Calculated properties

| Crystal | Symmetry | Case | Method | Calculated Eg^dir [eV] |
|---|---|---|---|---|
| Ba2Si3O8 | P2_1 | -1.5% biaxial strain parallel to (001) | DFT-HSE06 | 6.343 |